First-principles data

Ni2In-type CoMnGe, Au_Co, 1 in 12
functional: GAM
N(E) within ~0.4 eV of E_F: 0.652 states/eV per atom
spin polarization around the Fermi energy: -36.96 %
maximum spin magnetic moment on a single atom: 3.568 Bohr magnetons

FeRu5Sc6 (space group C2/m), Os_Ru (site 1 of 3), 1 in 10
functional: LDA (VWN)
N(E) within ~0.4 eV of E_F: 0.962 states/eV per atom
spin polarization around the Fermi energy: -31.69 %
total spin moment m_s of the cell: 4.518 Bohr magnetons
maximum spin magnetic moment on a single atom: 2.110 Bohr magnetons

AlNi4Zr5 (space group P4/m), Sc_Zr (4-fold site), 1 in 15
functional: DFT (r2SCAN)
N(E) within ~0.4 eV of E_F: 0.715 states/eV per atom

CuRh3Y2 (space group R-3m), neutral V_Cu, 24-atom cell
functional: rev-vdW-DF2
N(E) within ~0.4 eV of E_F: 0.847 states/eV per atom

Ag6ZnGa5 (space group C2/m), neutral Ag-on-Ga antisite (next to 6 Ag and 6 Ga), 36-atom cell
functional: hybrid DFT (HSE06)
N(E) within ~0.4 eV of E_F: 0.270 states/eV per atom

PtIrW2 (space group P4/mmm), neutral B_i, 36-atom cell
functional: optPBE-vdW
N(E) within ~0.4 eV of E_F: 0.634 states/eV per atom

GaCo5 (space group C2/m)
functional: AM05
N(E) within ~0.4 eV of E_F: 1.218 states/eV per atom
spin polarization around the Fermi energy: -61.06 %
maximum spin magnetic moment on a single atom: 1.529 Bohr magnetons

Ta4CN (space group C2/m), neutral V_C, 36-atom cell
functional: DFT (PBEsol)
N(E) within ~0.4 eV of E_F: 0.433 states/eV per atom

VTa2N3 (space group P-6m2), neutral v_V, 24-atom cell
functional: mBEEF
N(E) within ~0.4 eV of E_F: 0.318 states/eV per atom
spin polarization around the Fermi energy: 41.20 %
total spin moment m_s of the cell: 1.736 Bohr magnetons
maximum spin magnetic moment on a single atom: 0.728 Bohr magnetons

AlTi8 (space group I4/mmm), Ta_Ti (next to 2 Al and 10 Ti), 1 in 24
functional: WC
N(E) within ~0.4 eV of E_F: 1.353 states/eV per atom

CoRhTa4 (space group P4/mcc), Al_Co, 1 in 4
functional: hybrid DFT (HSE06)
N(E) within ~0.4 eV of E_F: 0.635 states/eV per atom

YbHg2 (space group P6/mmm)
functional: HSE12
N(E) within ~0.4 eV of E_F: 0.341 states/eV per atom

Ni14MnV (space group P4/mmm), neutral Mn_Ni (site 2 of 5), 32-atom cell
functional: DFT (r2SCAN)
remark: doubtful
N(E) within ~0.4 eV of E_F: 0.926 states/eV per atom
spin polarization around the Fermi energy: -51.91 %
total spin moment m_s of the cell: 24.92 Bohr magnetons
maximum spin magnetic moment on a single atom: 3.711 Bohr magnetons

Pd7MgAs2Te2 (space group I4/mmm), neutral As_Pd (12-fold site), 24-atom cell
functional: DFT (PBEsol)
N(E) within ~0.4 eV of E_F: 0.390 states/eV per atom

In7N6As (space group P1)
functional: DFT (LDA)
N(E) within ~0.4 eV of E_F: 0.062 states/eV per atom

ZrTi2Al5 (space group C2/m), neutral Al-on-Ti antisite, 32-atom cell
functional: HSE12
N(E) within ~0.4 eV of E_F: 0.295 states/eV per atom

ZrTiIr2Co2Zn2 (space group P-4m2)
functional: DFT (LDA)
remark: doubtful: the average over energy may be far from the value at the Fermi level itself, and can even change the other way
N(E) within ~0.4 eV of E_F: 0.411 states/eV per atom

Al2CuPt2CrTi2 (space group P-4m2), Zr_Ti, 1 in 8
functional: hybrid DFT (HSE06)
N(E) within ~0.4 eV of E_F: 0.269 states/eV per atom

PdCoSi (space group P4/nmm), neutral V_Pd, 24-atom cell
functional: r²SCAN+rVV10
N(E) within ~0.4 eV of E_F: 0.832 states/eV per atom

Y2Pt4NiGa3 (space group C222), Cd substituting for Ga (8-fold site), 1 in 9
functional: DFT (PBEsol)
N(E) within ~0.4 eV of E_F: 0.527 states/eV per atom

Ta2NbW4 (space group Cm), neutral W vacancy (site 3 of 4), 28-atom cell
functional: DFT (LDA)
N(E) within ~0.4 eV of E_F: 0.748 states/eV per atom

Ag13Pd3 (space group Amm2), Au_Ag (site 4 of 7), 1 in 26
functional: DFT (PBEsol)
N(E) within ~0.4 eV of E_F: 0.262 states/eV per atom

Zr2Hf2C3O (space group R-3m)
functional: optB88-vdW
N(E) within ~0.4 eV of E_F: 0.294 states/eV per atom

Bi4U3 (space group I-43d)
functional: hybrid DFT (HSE06)
N(E) within ~0.4 eV of E_F: 0.608 states/eV per atom
spin polarization around the Fermi energy: 26.75 %
maximum spin magnetic moment on a single atom: 2.468 Bohr magnetons
lab value: ordered moment 2.31 μB (Th3P4 type, for U, U5-6 sites, net moment along [001])